{"formula": "α-cristobalite SiO₂(101) slab bearing 4.9 single silanols (≡Si-OH) per square nanometer of surface", "case": "band of the bend of OH bonded to Hf and Si (one mode per cell) at the reacting site after the step Hf-O-H* + ZrCl4 → Hf-O-ZrCl3* + HCl (earlier: HfCl4 binds at O-H and loses Cl as HCl, then H2O replaces the grafted group's Cl with OH, releasing HCl (three times)), 1.6 nm² per periodic cell", "xc": "DFT-PBEsol", "remark": "not checked against measurements; the product may have lower forms", "IR intensity per cell with the field normal to the surface [km/mol]": 240}